Formula & Case & Method & Remark & Electric quadrupole interaction constant C_Q(⁶⁷Zn) [MHz] \\
\hline
a-InGaZnO4 at a low density of 5.53 g/cm³ & Zn atom (bonded to 5 O; to 4 O without the defect; 3.63 Å from the defect) at interstitial H (charge -1; as H on metal; nearest metals Zn at 1.7 Å, Ga at 1.8 Å, Zn at 2.2 Å, Ga at 2.9 Å and Ga at 3.1 Å) & HSE06 on r2SCAN geometries & such values missed their lab check; a learned potential made the glass; usually not the lowest form at this charge & -26.2 \\